Calculated properties

## (100) surface of Si₀.₅Ge₀.₅ with each dimer capped by OH at silicon and H at germanium, the groups alternating sides along the row, O atom (in CO; bonded to C) of reacted CO (inserted into a surface Ge-Si bond), coverage 0.82 × 10¹⁴ cm⁻²
r2SCAN+rVV10 results
remark: one random arrangement of the alloy; other products may be lower
bond distance R(O–C): 1.22 Å
height above the topmost non-hydrogen atom of the adsorbate-free surface: 0.7 Å

## pristine anatase TiO₂(101), O atom (in C9H21O3Ti; bonded to C and Ti, and to Ti of the surface; one of 2 alike) of the adsorbed product of the step Ti(OiPr)4 → Ti(OiPr)3* + OiPr*, coverage 0.86 × 10¹⁴ cm⁻²
r2SCAN+rVV10 results
remark: the product may have lower forms
bond distance R(O–C): 1.45 Å
bond distance R(O–Ti): 1.93 Å
O(adsorbate)-Ti(surface) bond distance: 2.15 Å
height above the topmost non-hydrogen atom of the adsorbate-free surface: 1.3 Å

## bare, unpassivated (110) GaAs, O atom (bonded to C, and to Ga of the surface) of intact adsorbed HCOOH, coverage 0.74 × 10¹⁴ cm⁻²
r2SCAN+rVV10 results
bond distance R(O–C): 1.22 Å
O(adsorbate)-Ga(surface) bond distance: 2.06 Å
height above the topmost non-hydrogen atom of the adsorbate-free surface: 1.0 Å

## fluorine-passivated Si(100)-2×1 surface with a single F on every dimer atom, O atom (in CH2O2; bonded to C, and to Si of the surface) of reacted HCOOH (inserted into a surface Si-Si bond), coverage 0.85 × 10¹⁴ cm⁻²
r2SCAN+rVV10 results
remark: other products may be lower
bond distance R(O–C): 1.42 Å
O(adsorbate)-Si(surface) bond distance: 1.64 Å
height above the topmost non-hydrogen atom of the adsorbate-free surface: -0.4 Å